Calculated properties

amorphous InGaZnO₄ with a low mass density of 5.24 g cm⁻³, Zn atom (neighbours O at 1.97, 2.03, 2.05 and 2.10 Å; H at 1.76 Å; nearest metal Ga at 3.12 Å; 1.76 Å from the defect) at interstitial H (charge 0; as H on metal; nearest metals Zn at 1.7 Å, Zn at 1.8 Å, In at 3.0 Å, Zn at 3.1 Å and Ga at 3.5 Å) by r2SCAN (remark: a learned potential made the glass; the structure isn't a minimum in HSE06; this form is never the stable one in HSE06) → s-projected atomic spin population (PAW sphere) -0.013 electrons, p spin population ρ_p inside the atom's PAW sphere -0.005 electrons, d-orbital spin population in the atom's PAW sphere 0.080 electrons
amorphous oxide with a metal composition of In:Ga:Zn = 1:1:2, Ga atom (neighbours O at 1.82, 1.86 and 1.86 Å; nearest metal Zn at 2.88 Å; 1.59 Å from the defect) with the most spin in its sphere at an O vacancy (charge +1; the missing O was bonded to 1 Ga and 3 Zn; nearest metals Ga at 1.6 Å, Zn at 2.0 Å, Zn at 2.1 Å, Zn at 2.3 Å and Zn at 3.3 Å) by HSE06 on r2SCAN geometries (remark: a learned potential made the glass; this form is never the stable one in HSE06) → s-projected atomic spin population (PAW sphere) 0.066 electrons, p spin population ρ_p inside the atom's PAW sphere 0.095 electrons, d-orbital spin population in the atom's PAW sphere 0.013 electrons
amorphous In-Ga-Zn oxide (In:Ga:Zn = 2:1:2), In atom (neighbours O at 2.17, 2.23, 2.23, 2.26, 2.27, 2.28 and 2.42 Å; nearest metal Ga at 3.07 Å; 4.16 Å from the defect) at an O vacancy (charge +1; the missing O was bonded to 1 In, 1 Ga and 1 Zn; nearest metals Zn at 1.8 Å, In at 1.9 Å, Ga at 2.4 Å, Zn at 3.0 Å and In at 3.3 Å) by r2SCAN (remark: a learned potential made the glass; this form is never the stable one in HSE06) → s-projected atomic spin population (PAW sphere) 0.002 electrons, p spin population ρ_p inside the atom's PAW sphere 0.001 electrons, d-orbital spin population in the atom's PAW sphere 0.000 electrons
amorphous In-Zn mixed oxide with a molar In-to-Zn ratio of 1:5, H atom (neighbours Zn at 1.67 Å (which has 4 O), Zn at 1.73 Å (4 O); nearest O at 2.18 and 2.38 Å) with the most spin in its sphere at interstitial H (charge 0; as H on metal; nearest metals Zn at 1.7 Å, Zn at 1.7 Å, Zn at 2.6 Å, Zn at 2.8 Å and Zn at 2.9 Å) by r2SCAN (remark: a learned potential made the glass; this form is never the stable one in HSE06) → s-projected atomic spin population (PAW sphere) 0.171 electrons